First-principles data

rSCAN gives HfGeO4 in #13 (remark: doubtful) a hole mass (harmonic mean over directions) of 1.737 m_e.
PBEsol gives TiAl2Ba3O8 in #8 (remark: doubtful) a hole mass (harmonic mean over directions) of 2.983 m_e.
PBE gives InSc6YN8 in #65 (ε_biax = +4.5% in the (001) plane, all other strains zero) a hole mass (harmonic mean over directions) of 0.379 m_e, an energy relative to the unstrained cell of 63.61 meV/atom and a mean in-plane stress, positive in tension of 17.07 GPa.
r²SCAN gives Sr2PbTiO6 in P4/mmm (remark: doubtful) a hole mass (harmonic mean over directions) of 0.533 m_e.
optB88-vdW gives HfSiO4 in #69 (-2.4% strain applied along the [010] axis) a hole mass (harmonic mean over directions) of 1.843 m_e.
PBE predicts that LaSi2NbO8 in I-4m2 (remark: doubtful) has a hole mass (harmonic mean over directions) of 1.417 m_e.
PBE gives TiSi2O6 in #21 a hole mass (harmonic mean over directions) of 2.022 m_e.
PBEsol predicts that NbTaAl2O8 in #8 has a hole mass (harmonic mean over directions) of 2.875 m_e.
r²SCAN predicts that CsTlCl3 in Fm-3m (+1% uniaxial strain along [111]) has a hole mass (harmonic mean over directions) of 0.615 m_e, an energy relative to the unstrained cell of 0.094 meV/atom and a uniaxial stress, positive in tension of 0.082 GPa.
PBE predicts that AlGaInLuO6 in #8 (+2.4% strain along the [010] axis, no transverse cell relaxation) (remark: doubtful) has a hole mass (harmonic mean over directions) of 2.463 m_e.
PBE predicts that Nb2SrBa3O9 in #194 (at p = 4 GPa) has a hole mass (harmonic mean over directions) of 2.377 m_e.
PBE gives Pb2ScSbO6 in #44 a hole mass (harmonic mean over directions) of 0.734 m_e.
PBE predicts that ZrSiC2 in #186 (ε_biax = -0.75% in the (0001) plane) has a hole mass (harmonic mean over directions) of 0.699 m_e, an energy relative to the unstrained cell of 1.547 meV/atom and a mean in-plane stress, positive in tension of -2.413 GPa.
LDA gives a 2D form of GeS (in-plane uniaxial ε = +0.8%, ⊥ shortest lattice translation) a hole mass (harmonic mean over directions) of 0.197 m_e.
PBE gives Zn5SeTe4 in #160 a hole mass (harmonic mean over directions) of 0.175 m_e.
LDA predicts that ScCu2GaO4 in P-3m1 has a hole mass (harmonic mean over directions) of 1.287 m_e.
rev-vdW-DF2 predicts that Sn3Pb5Se7Te in Pm (remark: doubtful: the gap is so narrow that the bands may be inverted) has a hole mass (harmonic mean over directions) of 0.284 m_e.
revPBE predicts that Zn5S2Se2Te in #160 has a hole mass (harmonic mean over directions) of 0.302 m_e.
GLLB-SC predicts that Ga2InP3 in #156 (ε_biax = +1.5% in the (0001) plane) has a hole mass (harmonic mean over directions) of 0.237 m_e.
PBEsol gives CsRbPtCl6 in F-43m (at 8 GPa) a hole mass (harmonic mean over directions) of 2.248 m_e.
PBEsol predicts that Al3Ta3N8 in Pm (remark: doubtful) has a hole mass (harmonic mean over directions) of 1.351 m_e.
vdW-DF-cx predicts that tetragonal TiPbO3 in #99 (ε_biax = -3.6% in the (110) plane, all other strains zero) has a hole mass (harmonic mean over directions) of 0.489 m_e.
LDA predicts that SnZn2SiO6 in #146 (remark: doubtful) has a hole mass (harmonic mean over directions) of 2.822 m_e.
r²SCAN gives Cs2HfMgBr6 in P-3m1 a hole mass (harmonic mean over directions) of 1.148 m_e.